DFT results

We ran PBEsol on Te (P3121) (-1% uniaxial strain along [0001]) (remark: doubtful: it relaxed to a cell whose proportions differ from the given one's by over 8%) and found that its E(ε) − E(0) is 0.537 meV/atom and its uniaxial stress (tension positive) is -0.527 GPa.